r2SCAN predicts that Ti2Co3In [P-3m1] has a log-log slope of magnetic moment versus volume of 2.19 and a bulk modulus B of 158 GPa.
r2SCAN gives orthorhombic VCoNiRh [Pmmm] a log-log slope of magnetic moment versus volume of 2.71 and a bulk modulus B of 214 GPa.